Computed values

compound; system; functional; remark; areal density of contacts from the film's Ba to the electrode's Ru [per nm²]; shortest length of contacts from the film's Ba to the electrode's Ru [Å]; mean length of contacts from the film's Ba to the electrode's Ru [Å]; areal density of contacts from the film's Ba to the electrode's Sr [per nm²]; shortest length of contacts from the film's Ba to the electrode's Sr [Å]; mean length of contacts from the film's Ba to the electrode's Sr [Å]
a shorted capacitor of tetragonal (P4mm) BaTiO3 (001) between RuO2-ended SrRuO3(001) electrodes; 17 cation planes thick, ending in BaO, cubic perovskite SrRuO3 strained to fit the film, abrupt single-domain model, at the interface that the polarization points toward; r²SCAN+rVV10; not checked against measurements; 25.4; 3.42; 3.42; 6.4; 3.93; 3.93